Simulation summary

r2SCAN+rVV10 run on orthorhombic Ir4MnV3 (Cmmm), substitutional silver on the iridium site (site 2 of 2), 1 out of 16 (remark: doubtful: it includes the strain energy of another functional's geometry) finished: substitution energy = 2.63 eV
PBEsol+DMFT run on tetragonal In2FeSe4 (I-4), substitutional bismuth on the iron site, 1 out of 5 finished: largest lasting moment of a d shell in the paramagnet = 3.819 μB, largest instantaneous moment of a d shell = 3.854 μB
r2SCAN+D3(BJ)-ATM+SOC run on ScGa2N3 (Cmc21), (110) surface, 9.7 Å film finished: ionization energy = 4.98 eV
r2SCAN+D4 run on cubic CdSrCs2Cl6 (Fm-3m), neutral cesium vacancy, 30 atoms/cell finished: net spin moment of the cell = 1 μB, largest spin moment on one atom = 0.075 μB
DFT (r2SCAN) run on MnPdTe (R3m), Fe substituting for Mn, 1 in 8 finished: density of states within about 0.4 eV of the Fermi level = 0.165 states/eV per atom, spin polarisation near the Fermi level = 55.32 %, net spin moment of the cell = 1.213 μB, largest spin moment on one atom = 4.296 μB
r2SCAN+rVV10 run on hexagonal CoFrF3 (P6_3/mmc), neutral francium vacancy, 30 atoms/cell (remark: doubtful: the cells may be in different spin or electronic states, so their differences needn't come from the stated change) finished: computed widest gap near the Fermi level = 1.197 eV
DFT-PBEsol run on Ta2NbW3 (Cmmm), (010) surface, 13.6 Å film finished: surface energy = 3.07 J/m2
hybrid DFT (HSE06) run on cubic Al2La6NO (Fm-3m), substitutional iron on the aluminum site, 1 out of 8 finished: largest spin moment on one atom = 3.666 μB
DD-RSH-CAM run on monoclinic ZrS3 (P2_1/m), substitutional yttrium on the zirconium site, 1 out of 8 finished: computed widest gap near the Fermi level = 1.648 eV, net spin moment of the cell = 1 μB, largest spin moment on one atom = 0.080 μB; vs expt.: undoped ZrS3 (monoclinic, P21/m): optical gap = 2.17 eV (single crystal, optical transmission)
DFT (r2SCAN) run on trigonal Zn3Co2Hf3 (P31m), substitutional nickel on the cobalt site, 1 out of 6 finished: substitution energy = -0.39 eV
DFT (r2SCAN) run on monoclinic ordered In0.25Al0.75As0.75Sb0.25 (Cm), (010) face, 4.2-Å-thick slab finished: electron affinity = 3.61 eV
DFT (r2SCAN) run on Ni5Rh4, (100) slab, ~8 Å thick ({110} of the parent cubic lattice), outermost Ni replaced by Pt finished: computed band gap = 0.00 eV
r2SCAN+SOC run on RhInBi (F-43m), (110) surface, 20.5 Å film finished: surface energy = 0.75 J/m2
hybrid DFT (HSE06) run on monoclinic NaSeAsS (Cc), substitutional magnesium on the sodium site, 1 out of 8 finished: computed gap between filled and empty levels = 0.000 eV
hybrid DFT (HSE06) run on B19 RhMo, (100) face, 11.0-Å-thick slab (remark: doubtful: it includes the strain energy of another functional's geometry) finished: surface energy = 2.58 J/m2
hybrid DFT (HSE06) run on perovskite ZnGeO3 (Pnma) finished: computed widest gap near the Fermi level = 3.970 eV, computed gap between filled and empty levels = 3.970 eV